First-principles data

interstitial O in amorphous InGaZnO4, at a site where it rests at charge 0 as a peroxide ion, with O bonded to Ga at 1.87 Å, Zn at 2.24 Å, and O bonded to Zn at 2.02 Å, Zn at 2.17 Å, In at 2.31 Å; DD-PBE0 (remark: a learned potential made the glass; not checked against measurements, and a related check on crystals missed; one site in one model; includes a lasting rearrangement of the glass); transition level below conduction band (0/-2): 1.41 eV; transition level above valence band (0/-2): 2.19 eV
Cl_O defect in a-Ga-Zn-O (Ga/Zn = 1/2), O site originally coordinated by Ga (1.92 Å) and three Zn (1.96, 1.99 and 2.09 Å); DD-PBE0 (remark: a learned potential made the glass; not checked against measurements; one site in one model; one of its charges may have a lower form; includes a lasting rearrangement of the glass); transition level below conduction band (+1/-1): -0.10 eV
O interstitial in amorphous Ga-Zn-O (Ga:Zn = 5:1), at a site where it rests at charge 0 as a peroxide ion, with O bonded to Ga at 1.90 Å, Ga at 2.23 Å, Zn at 2.36 Å, and O bonded to Ga at 1.96 Å, Ga at 2.08 Å; HISS (remark: a learned potential made the glass; not checked against measurements, and a related check on crystals missed; a single hole may be bound too weakly; one site in one model; a lower form exists); transition level below conduction band (-1/-2): 2.69 eV; transition level above valence band (-1/-2): 1.94 eV